First-principles data

Mn on Si's site in 4H-SiC (P63mc) (4H polytype, charge -2, spin 5/2, on the hexagonal site of Si, about C3v symmetry, nucleus: Mn with 4 C at 2.06 to 2.07 Å, part of the defect and with the most spin) was studied in HSE (remark: transition-metal guests' couplings missed their lab check; the orbital term is left out, and may be large), where its smallest-magnitude principal value of the ⁵⁵Mn hyperfine tensor equals -76.0 MHz, its ⁵⁵Mn principal hyperfine coupling constant of intermediate magnitude equals -76.0 MHz, its strongest principal component of the manganese-55 hyperfine interaction equals -77.1 MHz and its core-polarization contribution to the ⁵⁵Mn isotropic hyperfine constant equals -208 MHz.